Q: What does GGA-PBEsol give for In in hcp Ru at the symmetric tilt grain boundary with boundary plane (10-12) and rotation axis [1-210] (area per solute atom of 0.69 nm²) (remark: the same calculation in r2SCAN missed its lab check)?
A: The solute segregation energy to the lowest-energy site from a substitutional site in bulk Ru (negative if bound) is -0.70 eV.